DFT results

| compound | space group | functional | result |
|---|---|---|---|
| Zn2PO5H | #58 | HSE06 | calculated lowest direct bandgap 5.43 eV; calculated band gap with SOC 5.16 eV |
| GaLa2N3 | #15 | HSE06 | calculated lowest direct bandgap 2.78 eV; calculated band gap with SOC 2.62 eV |
| Ba2Fe3O8 | P-1 | GW (G0W0@r²SCAN) | calculated lowest direct bandgap 2.12 eV; calculated band gap with SOC 1.95 eV; quasiparticle renormalization factor Z at the VBM 0.69; QP renormalization factor Z_CBM 0.67 |
| C12H12Cl2CuN4O10 | #2 | HSE06 | calculated lowest direct bandgap 4.21 eV |